SrAg2SiS4 [I222] | r2SCAN | ion-clamped dielectric constant (r²SCAN) 5.74
ZnCdSi2As4 [I-4, #82] | r2SCAN | ion-clamped dielectric constant (r²SCAN) 11.29
K8Pb3SnCl16 [C2/m] | r2SCAN | ion-clamped dielectric constant (r²SCAN) 2.94
Pb3(AsO4)2 [R-3m] | r2SCAN | ion-clamped dielectric constant (r²SCAN) 4.75
Pb6BAs5O20 [P-4, #81] | r2SCAN | ion-clamped dielectric constant (r²SCAN) 3.80
Ga2ZnS4 [P-42m, #111] | r2SCAN | ion-clamped dielectric constant (r²SCAN) 5.60
Zn3As2O8 [P21/c, #14] | r2SCAN | ion-clamped dielectric constant (r²SCAN) 3.20
VGaO4 [I-4, #82] | r2SCAN | ion-clamped dielectric constant (r²SCAN) 2.79